When a sheet of SnGeSb4Se8 (C2/m) (1 layer) is calculated with rVV10, the E_f is -0.23 eV atom⁻¹.
When Mg₂Zn₂H₅F₃ (Cm) is calculated with RPBE (remark: doubtful: it includes the strain energy of another functional's geometry), the E_f is -1.03 eV atom⁻¹.
We ran GGA-PBEsol on PdPtS2 (P2/m) (remark: doubtful: it includes the strain energy of another functional's geometry) and found that its E_f is -0.42 eV atom⁻¹.
When ordered HfSe₁.₅S₀.₅ (Cm) is calculated with PBE+rVV10L (remark: doubtful: it includes the strain energy of another functional's geometry), the E_f is -1.40 eV atom⁻¹.
When HfSn4S10 (C2/m) is calculated with PBE+D3(BJ), the E_f is -0.76 eV atom⁻¹.
When OsO2 (P42/mnm) is measured, the formation enthalpy is -70.4 kcal/mol (298 K). When rutile-type osmium dioxide is calculated with PW91, the E_f is -1.00 eV atom⁻¹.
When ordered Si₀.₅Ge₀.₅ (Iba2) is calculated with SevenNet-l3i5 (machine-learned potential), the E_f is 0.16 eV atom⁻¹.
When Zr₂NbC₂N (P3̄m1) is calculated with r2SCAN+SOC (remark: doubtful: it includes the strain energy of another functional's geometry), the E_f is -1.28 eV atom⁻¹.